| formula | symmetry | system | theory | remark | result |
|---|---|---|---|---|---|
| monoclinic HfO2 | P21/c | Ti on Hf's site next to interstitial O, charge 0, on the O site with 3 Hf at 2.04 to 2.14 Å, atom: Hf with 8 O at 2.06 to 2.27 Å, 2.2 Å from the defect | r2SCAN | - | ground-state q_Bader(Hf) 2.66 e; defect-induced change in the Bader charge on hafnium 0.01 e |
| hafnon (HfSiO4) | - | nearest-neighbor v_O–N_O pair, charge +1, atom: Hf with 6 O at 2.03 to 2.27 Å and 1 N at 2.15 Å, 2.2 Å from the defect | r2SCAN | - | ground-state q_Bader(Hf) 2.69 e; defect-induced change in the Bader charge on hafnium -0.05 e |
| La2O3(0001) (hexagonal phase, clean surface) | - | Hf atom (in C6H18HfN3; bonded to 3 N, and to 2 O of the surface) of the adsorbed product of the step Hf(NMe2)4 → Hf(NMe2)3* + NMe2*, 0.83 nm⁻² coverage | r2SCAN on r2SCAN+rVV10 geometries | the product may have lower forms; a little less sure, as it converged slowly | QTAIM charge of Hf in the presence of the core hole, including the hole's charge 2.47 e; screening electrons gained by the adsorbate with the core hole (Bader count, which overstates charge transfer) 0.35 |
| alpha-Al2O3 | - | nearest-neighbor H_i–Hf_Al pair, charge 0, atom: Hf with 1 H at 1.73 Å and 6 O at 2.01 to 2.18 Å, part of the defect | r2SCAN | - | ground-state q_Bader(Hf) 2.45 e |
| O-enriched TiN(001)/monoclinic HfO2(010)/TiN(001) heterostructure (O excess of 3.7 nm⁻²) | - | Hf atom (bonded to 5 O at 1.90 to 2.31 Å; 2.3 Å from the defect's centre; 3.0 Å into the monoclinic HfO2(010) from the electrode's outer plane) at an O vacancy (2.0 Å into the monoclinic HfO2(010) from the electrode's outer plane) in a stack | r2SCAN | one small model of the interface; a lower structure may be missing | Bader partial charge q of hafnium (ground state) 2.62 e; electron gain on the core-hole atom in bands within about 1 eV of the Fermi level 0.53 |
| HfZrO4 | Pc, no. 7 | nearest-neighbor H_i–v_O pair, polar orthorhombic phase, Hf and Zr in alternate (001) planes, charge -1, on the O site with 2 Hf at 2.13 to 2.25 Å and 2 Zr at 2.13 to 2.26 Å, atom: Hf with 1 H at 1.98 Å and 6 O at 2.06 to 2.23 Å, 2.0 Å from the defect | r2SCAN | - | ground-state q_Bader(Hf) 2.57 e; defect-induced change in the Bader charge on hafnium -0.09 e |
| hydroxylated α-cristobalite SiO2(101) (single silanols, 4.9 OH/nm²) | - | Hf atom (in C4H14HfN3; bonded to 3 N, and to 2 O of the surface) of the adsorbed product of the step O-Hf(C5H5)(NMe2)2* + NH3 → O-Hf(NH2)(NMe2)2* + CpH (earlier: HfCp(NMe2)3 binds at O-H and loses NMe2 as HNMe2), 0.61 nm⁻² coverage | r2SCAN on r2SCAN+rVV10 geometries | the product may have lower forms | ground-state partial charge on Hf from Bader analysis 2.44 e; QTAIM charge of Hf in the presence of the core hole, including the hole's charge 2.49 e; screening electrons gained by the adsorbate with the core hole (Bader count, which overstates charge transfer) 0.22 |
| clean CoSi2(111) surface with Si–Co–Si trilayer termination | - | Hf atom (bonded to 4 Cl, and to Co and 2 Si of the surface) of intact adsorbed HfCl4, 0.91 nm⁻² coverage | r2SCAN on r2SCAN+rVV10 geometries | at best metastable, as a reacted form is lower | ground-state partial charge on Hf from Bader analysis 2.15 e; QTAIM charge of Hf in the presence of the core hole, including the hole's charge 1.86 e; screening electrons gained by the adsorbate with the core hole (Bader count, which overstates charge transfer) 1.05 |